crystal  symmetry  system  functional  remark  result
Si(100)-(2×1) surface made up of H–Si–Si–OH dimers with all OH groups on one side of the row  -  loss peak (mostly the O-H stretch of OH bonded to Hf and Si) in the infrared difference spectrum (after less before, reacting groups only, field normal to the surface, 20 cm-1 line width) of the step O-H* + O-HfCl3* → (O)2HfCl2* + HCl (earlier: HfCl4 binds at O-H and loses Cl as HCl), cell area 1.2 nm²  r2SCAN+rVV10  the product may have lower forms  harm. freq. 3706 cm-1
bare Ir(111)  -  N atom (bonded to H and 2 C, and to Ir of the surface) of intact adsorbed HNEtMe, coverage 0.98 per nm²  r2SCAN on r2SCAN+rVV10 geometries  -  ground-state Bader charge of N -1.08 e; net Bader charge of the core-ionized nitrogen atom, core-hole charge included -1.18 e; Bader electrons gained by the adsorbate upon core-hole creation (overestimates the charge transfer) 0.47
anatase TiO2(101) covered with 10.3 F per nm²  -  reaction Ti(Me2amd)2* + 2 F* → Ti vacancy + TiF2(Me2amd)2(g) (Me2amd = N,N'-dimethylacetamidinate) at a top Ti atom (originally bonded to 4 O and 2 F), 1.16 nm² surface cell  ωB97M-V//r2SCAN+rVV10  not checked against measurements; a state may be metastable  E_des(etch product) 3.76 eV
CH3CH2OH* dissociating to CH2CH2OH* + H* on Ru(0001) at 1.9 chd/nm²  -  1.59 nm² cell, chd: 1,3-cyclohexadiene  harmonic transition-state theory on r2SCAN+rVV10//rev-vdW-DF2  the same calculation in rev-vdW-DF2 missed its lab check on clean surfaces' barriers  log10 of the forward rate constant in s⁻¹ at 200 °C 5.8; log10 of the forward rate constant in s⁻¹ at 300 °C 6.9; log10 of the forward rate constant in s⁻¹ at 400 °C 7.7; base-10 logarithm of the per-site reverse rate constant in s⁻¹ at 300 °C and unit coverages 4.3
gas-phase dissociative ionization e⁻ + ZrCl2(NMe2)2 → ZrCl2(NMe2) + NMe2⁺ (rearranged) + 2 e⁻  -  -  ωB97M-V//ωB97X-D3(BJ)  not checked against measurements  thermochemical onset at 0 K 9.54 eV
ZnTe (F-43m) with In on 1.56% of the Zn sites (2.8×10²⁰ cm⁻³)  -  periodic array of neutral dopants, at the undoped r2SCAN+rVV10 lattice  r2SCAN  not checked against measurements  average relative lattice constant change expected on relaxing the supercell 0.211 %; doping-induced linear strain coefficient β (ε = βN) 7.61 Å3; calculated strain-only band gap change ΔEg on doping -0.032 eV
the reaction Sc(cyclo[CCHCHCHCH])(Me-amd)(Cp)* → Sc(Me-amd)(Cp)* + cyclo[CCHCHCHCH]* on Sc/Si-terminated ScSi(010) (axes c < a < b)  -  Me-amd: N,N'-dimethylacetamidinate  optB88-vdW//rev-vdW-DF2  this method puts whole depositions too far uphill; an adsorbate's ring lies on the surface, and has nearly left its metal  reaction energy at infinite separation of the adsorbed species 0.00 eV
α-Al2O3  R-3c  In on Al's site, net spin 1 μB at charge +1 and 0 μB at charge 0  DD-r2SCAN + one-dimensional multiphonon theory with HSE06 coupling  from an extrapolated curve; other routes probably dominate; such values missed their lab check badly, and real capture can be far faster  hole capture cross-section σp at 300 K via direct multiphonon emission, defect charge q = 0 before capture 4.7e-17 cm²
β-Ga2O3  C2/m, #12  arsenic on the gallium site (As_Ga), charge +1, spin 1/2, on the Ga site with 4 O at a mean 1.84 Å, about Cs symmetry, nucleus: Ga with 6 O at 1.92 to 2.11 Å, 3.54 Å from the atom with the most spin, mean of 2 alike  r2SCAN on HSE06 geometries  this charge is never the stable one  ⁶⁹Ga quadrupole coupling constant 17.9 MHz; Voronoi spin population of the atom 0.006 electrons
wurtzite GaN  P63mc  Mo on Ga's site, charge +2, spin 1/2, about Cs symmetry, nucleus: Mo with 4 N at 1.90 to 1.93 Å, part of the defect and with the most spin  r2SCAN on HSE06 geometries  transition-metal guests' couplings missed their lab check; the orbital term is left out, and may be large  ⁹⁵Mo Fermi contact coupling 62.9 MHz; anisotropic ⁹⁵Mo hyperfine constant b (A∥ = a + 2b) 26.6 MHz
c-BN  -  vacancy-iron pair (Vac_B–Fe_B), most stable configuration on the diffusion path  r2SCAN  not checked against measurements  lowest principal value of the defect elastic dipole, q = -3, Fermi energy at the valence-band maximum (expansion positive) 14.5 eV; middle of the three eigenvalues of the elastic dipole P, charge state q = -3, Fermi level pinned at the VBM, P > 0 for expansion 27.6 eV; largest principal elastic dipole component, q = -3, Fermi level referenced to and set at the VBM (positive sign for lattice dilation) 33.5 eV
clean InAs(001)-(2×4)β2  -  reaction HCl(g) → Cl* + H* (dissociative adsorption) at the two atoms of one dimer (bare As and bare As), dimer of the uppermost layer, lateral cell area of 2.96 nm²  rev-vdW-DF2//r2SCAN+rVV10  r2SCAN+rVV10 missed its lab check on barriers  surface reaction barrier from the adsorbed reactant, E_act 0.85 eV; ΔETS with reactants at infinite separation as reference 0.59 eV; reverse barrier 0.26 eV